{"formula": "Cd4TeSe3", "sg": "P-43m", "case": "interstitial P", "xc": "r2SCAN+rVV10", "binding energy of one added P atom [eV]": -2.28, "volume that one added P atom takes up [Å³]": 27.5, "change of the cell's net moment with one P atom added [μB]": 1}
{"formula": "Al5 Co2", "sg": "P6_3/mmc", "case": "P interstitial", "xc": "r2SCAN meta-GGA", "binding energy of one added P atom [eV]": -1.88, "volume that one added P atom takes up [Å³]": 15.9, "change of the cell's net moment with one P atom added [μB]": 0.00}
{"formula": "Zn2SiO4", "sg": "Pbca", "case": "interstitial P", "xc": "r2SCAN meta-GGA", "remark": "may include the filling of a band, with the framework broken", "binding energy of one added P atom [eV]": -4.03}
{"formula": "Hf1 N1 Ta1", "sg": "P4/nmm", "case": "P interstitial", "xc": "r2SCAN meta-GGA", "binding energy of one added P atom [eV]": -2.63, "volume that one added P atom takes up [Å³]": 16.1, "change of the cell's net moment with one P atom added [μB]": 0.00}